DFT results

Crystal & Space group & Case & Functional & Remark & Result \\
\hline
scandium iridium oxide Sc$_{3}$IrO$_{7}$ & C222$_{1}$, #20 & neutral Sc$_{Ir}$ center, 44-atom cell, from the pure elements & MACE-MPA-0 (machine-learned potential) & not the ground state & formation energy -5.9 eV \\
sodium thallium arsenide Na$_{2}$TlAs & P2$_{1}$/m, #11 & (0 1 0) face, 9.1 Å film & DFT-HSE06 & - & computed smallest direct gap 0.815 eV \\
Ni-Ag-In compound Ni$_{4}$AgIn & F$\bar{4}$3m, #216 & Co$_{Ni}$ center, 1 in 16 & DFT-PBEsol & doubtful & change in volume per atom 0.046 % \\
V-Sn compound VSn & P6/mmm, #191 & (10$\bar{1}$0) face, 12.5 Å film & DFT (LDA) & - & work function 4.2 eV \\
Pb$_{2}$KC$_{2}$O$_{6}$F & P6$_{3}$/mmc, #194 & 2D form, 1 layer & vdW-DF-C09 & - & ionization energy 5.1 eV \\
GaKPo$_{2}$(1 0 1) & I4/mcm, #140 & 11.0 Å film & DFT-HSE06 & - & computed smallest direct gap 1.816 eV \\
lithium thallium titanium chloride LiTl$_{2}$TiCl$_{6}$ & R$\bar{3}$, #148 & neutral V$_{Ti}$ center, 40-atom cell, from the pure elements & PET-OMat-S (machine-learned potential) & - & formation energy 2.4 eV \\
CN & Pnnm, #58 & Ni$_{N}$ center, 1 in 24 & DFT-HSE06 & - & substitution energy 4.0 eV \\
nickel tantalum oxide NiTa$_{2}$O$_{6}$ & P4$_{2}$/mnm, #136 & (1 0 0) face, 9.5 Å film & DFT-HSE06 & - & largest spin moment on one atom 1.748 μB \\
hafnium cobalt phosphide HfCoP & Pnma, #62 & - & HISS & - & computed gap between filled and empty levels 0.000 eV \\
hafnium zirconium molybdenum germanide HfZrMoGe$_{2}$ & Cmmm, #65 & - & PET-OMat-S (machine-learned potential) & - & transverse speed of sound in a polycrystal 3.126 km/s; elastic Debye temperature 395.4 K \\
Ag6CuPt7 & Amm2 & - & DFT-r2SCAN & - & volume 16 Å³ per atom \\